Simulation summary

Compound	Case	Theory	Remark	Result
dissociation Si3H8* → SiH3SiHSiH3* + H* on the mixed Ru/Si-terminated RuSi(110) surface (CsCl structure) precovered with 6.2 CO per nm²	0.97 nm² cell	optB88-vdW//rev-vdW-DF2	the same calculation in rev-vdW-DF2 missed its lab check on clean surfaces' barriers; the barrier may be too high, as the path starts above the reactants' lowest state	transition-state energy referenced to the vapor-phase reactant -0.26 eV; transition-state energy relative to that on the clean surface, both referenced to the gas phase 2.61 eV
bond-breaking step MoOCl3* → MoOCl2* + Cl* on aluminum-precovered molybdenum (110), 14.3 Al nm⁻²	1.12 nm² cell	r2SCAN+rVV10//rev-vdW-DF2	the same calculation in rev-vdW-DF2 missed its lab check on clean surfaces' barriers	transition-state energy referenced to the vapor-phase reactant -3.85 eV; transition-state energy relative to that on the clean surface, both referenced to the gas phase 1.73 eV
reaction (CH3)2NNH2* → N(CH3)2* + NH2* on Ru(0001) precovered with 1.3 hfac per nm²	1.59 nm² cell, hfac: hexafluoroacetylacetonate	optB88-vdW//rev-vdW-DF2	the same calculation in rev-vdW-DF2 missed its lab check on clean surfaces' barriers; any barrier to entering the layer is left out	transition-state energy referenced to the vapor-phase reactant -2.04 eV
dissociation of adsorbed CH3CH2I into adsorbed CH2CH2I and H on the Ir(111) surface precovered with 1.9 MeCp ligands per nm²	1.61 nm² cell	rev-vdW-DF2	this method missed its lab check on clean surfaces' barriers; any barrier to entering the layer is left out; further bonds break past the saddle	transition-state energy referenced to the vapor-phase reactant -0.56 eV
the reaction RhH(PF3)4* → RhH(PF3)3* + PF3* on Rh(111) precovered with 5.7 NH per nm²	1.57 nm² cell	r2SCAN+rVV10//rev-vdW-DF2	the same calculation in rev-vdW-DF2 missed its lab check on clean surfaces' barriers; any barrier to entering the layer is left out; the slab's lower magnetic state isn't used	transition-state energy referenced to the vapor-phase reactant -1.88 eV
the reaction Co(iPr-dad)2* → Co(CH3CH(CH3)NCHCNCH(CH3)CH3)(iPr-dad)* + H* on Co/Si-terminated CoSi(100) precovered with 0.6 iPr-dad per nm²	1.56 nm² cell, iPr-dad: 1,4-diisopropyl-1,4-diazabutadiene	r2SCAN+rVV10//rev-vdW-DF2	the same calculation in rev-vdW-DF2 missed its lab check on clean surfaces' barriers; the energy of spin polarization is rev-vdW-DF2's; any barrier to entering the layer is left out; the slab's lower magnetic state isn't used	transition-state energy referenced to the vapor-phase reactant -0.89 eV
the reaction Ru(acac)2(CO)2* → Ru(acac)2(CO)* + CO* on Al-terminated RuAl(100) precovered with 1.9 acac per nm²	1.61 nm² cell, acac: acetylacetonate	rev-vdW-DF2	this method missed its lab check on clean surfaces' barriers; any barrier to entering the layer is left out	transition-state energy referenced to the vapor-phase reactant -2.63 eV
the reaction MoF6* → MoF5* + F* on Si-terminated Mo3Si(110) precovered with 3.0 N(CH3)2 per nm²	1.35 nm² cell	r2SCAN+rVV10//rev-vdW-DF2	the same calculation in rev-vdW-DF2 missed its lab check on clean surfaces' barriers; the layer rearranges into a higher form than its reference, and a lower one may exist; any barrier to entering the layer is left out	transition-state energy referenced to the vapor-phase reactant -2.06 eV
H loss from Ta(CH3)3Cl2* to give Ta(CH2)(CH3)2Cl2* and H* on the Si-terminated (10-12) facet of TaSi2 already carrying 17.7 Ta adatoms per nm²	1.53 nm² cell	RPBE//rev-vdW-DF2	the layer has a lower arrangement that the search missed	transition-state energy referenced to the vapor-phase reactant -3.05 eV; transition-state energy relative to that on the clean surface, both referenced to the gas phase -4.48 eV
reaction Al(N(CH3)2)3* → Al(N(CH3)2)2* + N(CH3)2* on Al/Sc-terminated Al3Sc(111) precovered with 3.4 N(CH3)2 per nm²	2.03 nm² cell	rev-vdW-DF2	this method missed its lab check on clean surfaces' barriers; the layer rearranges into a higher form than its reference, and a lower one may exist; any barrier to entering the layer is left out	transition-state energy referenced to the vapor-phase reactant -0.02 eV
the reaction Ni(CH2CHCH2)2* → Ni(CH2CHCH2)(CH2CHCH)* + H* on Si-terminated NiSi2(111) precovered with 5.2 CH2CHCH2 per nm²	1.15 nm² cell	optB88-vdW//rev-vdW-DF2	the same calculation in rev-vdW-DF2 missed its lab check on clean surfaces' barriers; the layer has a lower arrangement that the search missed; the layer rearranges into a higher form than its reference, and a lower one may exist; the search may have missed a lower arrangement of the layer; any barrier to entering the layer is left out	transition-state energy referenced to the vapor-phase reactant 1.08 eV
reaction Ni(acac)2* → Ni(acac)* + acac* on Ni/Si-terminated NiSi(111) precovered with 3.9 CH3 per nm²	1.54 nm² cell, acac: acetylacetonate	r2SCAN+rVV10//rev-vdW-DF2	the same calculation in rev-vdW-DF2 missed its lab check on clean surfaces' barriers; the path may rise further; a lower path may have been missed; any barrier to entering the layer is left out; only an estimate, as no saddle converged; DFT didn't follow the whole path	transition-state energy referenced to the vapor-phase reactant -1.62 eV
Si3H8_ad → SiH3SiH2_ad + SiH3_ad on Nb-precovered NbSi2(10-12) (Si-term., 16.9 Nb_ad/nm²)	1.53 nm² cell	RPBE//rev-vdW-DF2	the surface itself rearranges; the layer rearranges into a lower form than its reference; the layer is metastable; only an estimate, as no saddle converged; a reactant or product has no intact minimum	transition-state energy referenced to the vapor-phase reactant -1.47 eV
reaction SiH3N(CH3)2* → SiH2N(CH3)2* + H* on Si-terminated tetragonal MoSi2(112) precovered with 3.6 (Cp) per nm²	1.65 nm² cell	RPBE//rev-vdW-DF2	the layer rearranges into a higher form than its reference, and a lower one may exist; the search may have missed a lower arrangement of the layer	transition-state energy referenced to the vapor-phase reactant 2.33 eV
Ni(iPr-amd)2* → Ni(CH3CH(CH2)NC(CH3)NCH(CH3)CH3)(iPr-amd)* + H* on Al/Ni-terminated NiAl(110) in the presence of 3.0 preadsorbed C2H5 per nm²	1.64 nm² cell, iPr-amd: N,N'-diisopropylacetamidinate	RPBE//rev-vdW-DF2	the surface itself rearranges; any barrier to entering the layer is left out	transition-state energy referenced to the vapor-phase reactant 4.28 eV
reaction Ti(CH3)Cl3* → Ti(CH3)Cl2* + Cl* on Al-terminated γ-TiAl(110) precovered with 8.8 Cl per nm²	1.37 nm² cell	RPBE//rev-vdW-DF2	the surface itself rearranges; counts from the reactant's rearranged layer; the top may be too high, as its layer is in a higher form than the reactant's; the search may have missed a lower arrangement of the layer; may include a further rebuilding of the surface; the layer is metastable; only an estimate, as no saddle converged	transition-state energy referenced to the vapor-phase reactant 4.93 eV
the reaction SiI3CH3* → CH3* + SiI3* on Si/Ti-terminated C54-TiSi2(131) (axes a < b < c)	-	rev-vdW-DF2	this method missed its lab check; it probably has a faster way to split; only an estimate, as no saddle converged	transition-state energy referenced to the vapor-phase reactant -2.12 eV
C2H2 decomposition (C2H2* → 2 CH*) on Al/Co-terminated CoAl(110) predosed with 4.4 AlCl per nm²	0.91 nm² cell	r2SCAN+rVV10//rev-vdW-DF2	the same calculation in rev-vdW-DF2 missed its lab check on clean surfaces' barriers; the barrier may be too high, as the path starts above the reactants' lowest state; any barrier to entering the layer is left out; the slab's lower magnetic state isn't used	transition-state energy referenced to the vapor-phase reactant -1.71 eV
the reaction TiI4* → TiI3* + I* on Al-terminated Al3Ti(110) precovered with 17.1 Al per nm²	1.4 nm² cell	optB88-vdW//rev-vdW-DF2	the same calculation in rev-vdW-DF2 missed its lab check on clean surfaces' barriers; the saddle has no imaginary mode on a rigid slab	transition-state energy referenced to the vapor-phase reactant -1.74 eV; transition-state energy relative to that on the clean surface, both referenced to the gas phase 0.59 eV
the reaction Rh(CH2CHCH2)(CO)2* → Rh(CH2CHCH2)(CO)* + CO* on Al/Rh-terminated RhAl(110) precovered with 4.0 C2H5 per nm²	1.01 nm² cell	optB88-vdW//rev-vdW-DF2	the same calculation in rev-vdW-DF2 missed its lab check on clean surfaces' barriers	transition-state energy referenced to the vapor-phase reactant -2.14 eV; transition-state energy relative to that on the clean surface, both referenced to the gas phase 0.49 eV
dissociation of adsorbed WCl6 into WCl5* and Cl* on Si-terminated WSi2(112) (tetragonal phase) bearing 4.8 CH3 per nm²	1.24 nm² cell	rev-vdW-DF2	this method missed its lab check on clean surfaces' barriers; the barrier may be too high, as the path starts above the reactants' lowest state; the layer rearranges into a higher form than its reference, and a lower one may exist; any barrier to entering the layer is left out	transition-state energy referenced to the vapor-phase reactant -0.25 eV
reaction Co(iPr-amd)2* → Co(CH3CH(CH3)NC(CH2)NCH(CH3)CH3)(iPr-amd)* + H* on Si-terminated CoSi2(111) precovered with 6.1 Co per nm²	1.49 nm² cell, iPr-amd: N,N'-diisopropylacetamidinate	RPBE//rev-vdW-DF2	the program warned about an electronic state; may be bound too weakly, as this method favours another spin	transition-state energy referenced to the vapor-phase reactant 1.31 eV
the reaction Al(acac)Cl2* → AlCl2* + acac* on Al/Cu-terminated θ-CuAl2(101)	acac: acetylacetonate	RPBE//rev-vdW-DF2	DFT didn't follow the whole path; the top lies below the separated reactants or products	transition-state energy referenced to the vapor-phase reactant 0.55 eV